Simulation summary

Formula; System; Theory; Mean distance from Be to 3 As neighbours (for the defect's Be, 64-site cell, one k-point) [Å]
GaAs; defect pair of a vacant As site and substitutional Be on the Ga site, charge 0, Cs symmetry; HSE06 at r2SCAN's lattice; 2.212